First-principles data

When a substitutional aluminum impurity at the silicon site neighboring a hydrogen interstitial defect in beta-silicon nitride (total magnetic moment 0 μB for q = 0 and 1 μB for q = -1, metastable configuration at q = 0) is calculated with r2SCAN meta-GGA (remark: a lower electronic state was found; one charge is never the lowest (negative U); one vibration describes it poorly; such barriers missed their lab check, and real ones can be far lower), the classical capture barrier from the configuration-coordinate curves (hole capture at charge -1) is 0.03 eV.
We ran DD-r2SCAN on a substitutional gallium impurity at the indium site neighboring an indium vacancy in c-indium(III) oxide (In sites: CN = 6 to O, d_avg = 2.19 Å, and CN = 6 to O, d_avg = 2.19 Å, M = 1 μB (q = -2), 0 μB (q = -3), metastable at q = -3) (remark: one charge is never the lowest (negative U); the host also self-traps holes; from an extrapolated curve; such barriers missed their lab check, and real ones can be far lower) and found that its classical capture barrier from the configuration-coordinate curves (hole capture at charge -3) is 0.54 eV.
When a substitutional magnesium impurity at the silicon site neighboring a substitutional phosphorus impurity at the carbon site in 4H-silicon carbide (on the quasi-cubic site of C and the quasi-cubic site of Si, net spin 3 μB at charge +2 and 2 μB at charge +1) is calculated with r2SCAN meta-GGA (remark: the spin is unsure; one charge would lose its carrier to a band; such barriers missed their lab check, and real ones can be far lower), the classical capture barrier from the configuration-coordinate curves (hole capture at charge +1) is 0.22 eV and the Marcus capture barrier (hole capture at charge +1) is 0.22 eV.
We ran DD-r2SCAN on B on Al's site next to a vacancy of N in wurtzite AlN (P63mc) (net spin 1 μB at charge -2 and 0 μB at charge -3, in a metastable form at charge -2) (remark: it has rearranged away from the named sites; one charge is never the lowest (negative U); the same atoms are lower as another defect; such barriers missed their lab check, and real ones can be far lower) and found that its classical capture barrier from the configuration-coordinate curves (electron capture at charge -2) is 0.00 eV and its Marcus capture barrier (electron capture at charge -2) is 0.00 eV.
We ran HSE06 hybrid DFT on a substitutional gold impurity at the hafnium site in HfZrO₄ (HZO) (Pc) (total magnetic moment 1 μB for q = -4 and 0 μB for q = -5, metastable configuration at q = -4) (remark: one charge is never the lowest (negative U); it has rearranged away from the named sites; an unsure charge correction; the host also self-traps holes; such barriers missed their lab check, and real ones can be far lower) and found that its classical capture barrier from the configuration-coordinate curves (hole capture at charge -5) is 2.20 eV and its Marcus capture barrier (hole capture at charge -5) is 1.58 eV.
We ran HISS on Zr on Ga's site next to a vacancy of Ga in beta-Ga2O3 (C2/m) (on the Ga site with 4 O neighbours at a mean 1.84 Å and the Ga site with 4 O neighbours at a mean 1.84 Å, net spin 1 μB at charge -1 and 0 μB at charge -2, in a metastable form at charge -1) (remark: it has rearranged away from the named sites; one charge is never the lowest (negative U); the host also self-traps holes; from an extrapolated curve; such barriers missed their lab check, and real ones can be far lower) and found that its classical capture barrier from the configuration-coordinate curves (hole capture at charge -2) is 0.10 eV.
When a substitutional iron impurity at the zirconium site in baddeleyite (zirconium dioxide) (spin state with total moment 5 μB for defect charge +1 and 4 μB for defect charge 0) is calculated with r2SCAN meta-GGA (remark: the spin is unsure; the host also self-traps holes; from an extrapolated curve; such barriers missed their lab check, and real ones can be far lower), the classical capture barrier from the configuration-coordinate curves (hole capture at charge 0) is 0.18 eV and the Marcus capture barrier (hole capture at charge 0) is 0.20 eV.
We ran HISS on a substitutional platinum impurity at the aluminum site in sapphire (aluminum oxide) (spin state with total moment 1 μB for defect charge -4 and 0 μB for defect charge -5) (remark: it has rearranged away from the named sites; one charge is never the lowest (negative U); the same atoms are lower as another defect; an unsure charge correction; one vibration describes it poorly; such barriers missed their lab check, and real ones can be far lower) and found that its classical capture barrier from the configuration-coordinate curves (electron capture at charge -4) is 0.09 eV and its Marcus capture barrier (electron capture at charge -4) is 0.00 eV.
When a substitutional cobalt impurity at the yttrium site in cubic yttria (Ia-3) (6-coordinate Y site, mean Y–O bond length 2.28 Å, spin-only moments 3 μB (charge -1) and 2 μB (charge -2), charge -1 in a higher-lying local minimum) is calculated with r2SCAN meta-GGA (remark: a real capture probably passes through an excited state; one vibration describes it poorly; the carrier changes its orbital on the way; from an extrapolated curve; such barriers missed their lab check, and real ones can be far lower), the classical capture barrier from the configuration-coordinate curves (electron capture at charge -1) is 0.14 eV and the Marcus capture barrier (electron capture at charge -1) is 0.08 eV.
When a substitutional aluminum impurity at the zinc site neighboring an oxygen interstitial in InGaZnO₄ (IGZO) (P2/m) (ordered cations, spin moment of 0 μB in the +1 charge state and 1 μB in the 0 charge state, with the +1 state in a metastable geometry) is calculated with r2SCAN meta-GGA (remark: a lower electronic state was found; one charge is never the lowest (negative U); one vibration describes it poorly; such barriers missed their lab check, and real ones can be far lower), the classical capture barrier from the configuration-coordinate curves (hole capture at charge 0) is 0.35 eV.
When a substitutional silicon impurity at the hafnium site neighboring an oxygen vacancy in monoclinic hafnia (P2₁/c) (3-coordinate O site, mean O–Hf bond length 2.08 Å, spin-only moments 0 μB (charge -2) and 1 μB (charge -3), charge -3 in a higher-lying local minimum) is calculated with HISS (remark: a lower electronic state was found; it has rearranged away from the named sites; one charge is never the lowest (negative U); such barriers missed their lab check, and real ones can be far lower), the classical capture barrier from the configuration-coordinate curves (electron capture at charge -2) is 0.11 eV and the Marcus capture barrier (electron capture at charge -2) is 0.12 eV.
We ran HISS on As on In's site in zinc-blende InP (F-43m) (net spin 0 μB at charge +2 and 1 μB at charge +1) (remark: from an extrapolated curve; such barriers missed their lab check, and real ones can be far lower) and found that its classical capture barrier from the configuration-coordinate curves (electron capture at charge +2) is 0.33 eV.
When interstitial O in wurtzite ZnO (P63mc) (net spin 1 μB at charge +1 and 0 μB at charge 0) is calculated with r2SCAN meta-GGA (remark: one charge would lose its carrier to a band; from an extrapolated curve; such barriers missed their lab check, and real ones can be far lower), the classical capture barrier from the configuration-coordinate curves (electron capture at charge +1) is 0.08 eV, the Marcus capture barrier (electron capture at charge +1) is 0.19 eV, the classical capture barrier from the configuration-coordinate curves (hole capture at charge 0) is 0.22 eV and the Marcus capture barrier (hole capture at charge 0) is 0.25 eV.